DFT results

Within PBEsol, Cl substituting for O (site 2 of 4) in UI2O8 in P21/c (1 in 32) is found to have a ΔE_sub of 2.18 eV.

Ge on the Ga site in tetragonal La₃Ga₄Cl in I4/mcm (1 in every 16 substituted) was studied in HSE06, where its density of states within about 0.4 eV of the Fermi energy equals 0.289 states/eV per atom.

Zn2SiGeP4 in I-4 was studied in HSE06, where its theoretical density equals 3.764 g/cm³, its average distance from each atom to its closest neighbor equals 2.296 angstrom, its cell length a equals 5.439 angstrom, its lattice parameter c equals 10.60 angstrom, its average nearest-neighbor distance around Si (CN = 4) equals 2.256 angstrom and its average nearest-neighbor distance around Ge (CN = 4) equals 2.330 angstrom.

Zn on the Al site (site 1 of 2) in monoclinic ordered AlTa₀.₅Nb₀.₅O₄ in Cm (1 in every 8 substituted) was studied in r2SCAN, where its total spin moment per cell equals 1 Bohr magnetons and its maximum spin magnetic moment on a single atom equals 0.319 Bohr magnetons.

Within r2SCAN, Bi on the Sn site (6-fold site) in a sheet of Sn₂O₃ (1 in every 12 substituted) is found to have a total spin moment per cell of 1 Bohr magnetons and a maximum spin magnetic moment on a single atom of 0.122 Bohr magnetons.

Within r2SCAN, a neutral interstitial C atom in tetragonal CoPt₆Sn in P4/mmm (supercell of 32 atoms) (remark: doubtful) is found to have a total spin moment per cell of 1.325 Bohr magnetons.

The (110) surface of tetragonal V₈Au in I4/mmm (film thickness 12.5 Å) was studied in r2SCAN, where its vacuum work function equals 4.66 eV.

Ba2Sr2Ga12Al3In in I4mm was studied in r2SCAN, where its theoretical E_g equals 0.00 eV.

Within HSE06, Cu on the Pd site in orthorhombic Ba₅Pd₂Sn in Fmmm (1 in every 8 substituted) is found to have a theoretical energy gap between occupied and unoccupied states of 0.000 eV.

Within r2SCAN, monoclinic ordered In₀.₂Al₀.₂Ga₀.₆Sb in Cm is found to have a m_e* of 0.03 m0.

Within PBEsol, a neutral H interstitial in HgMnO3 in R-3 (30-atom cell) is found to have a total spin moment per cell of 0.969 Bohr magnetons and a maximum spin magnetic moment on a single atom of 2.960 Bohr magnetons.

Within r2SCAN, Heusler MnCo2Si in Fm-3m is found to have a density of states within about 0.4 eV of the Fermi energy of 0.308 states/eV per atom, a DOS spin polarization near E_F of 84.35 % and a maximum spin magnetic moment on a single atom of 3.169 Bohr magnetons. In the lab, MnCo2Si (Fm-3m) shows an ordered moment of 3.6 μB (L21, for Mn).

Within rVV10, a sheet of Mo4ReS8Se2 in Cm (2 layers) is found to have a cleavage energy E_cl of 0.51 J/m².

The (110) surface of cubic HfAgCuIn in F-43m (film thickness 13.8 Å) was studied in HSE06, where its theoretical E_g equals 0.00 eV.

Within PET-MAD-S 1.6 (machine-learned potential), monoclinic La₂AgSi in P2₁/m is found to have a cell volume per atom of 27.5 Å³ per atom.

The (100) surface of monoclinic Pd₈SbP₂ in C2/m (film thickness 10.6 Å) was studied in LDA (remark: doubtful: it includes the strain energy of another functional's geometry), where its specific surface energy equals 1.63 J/m².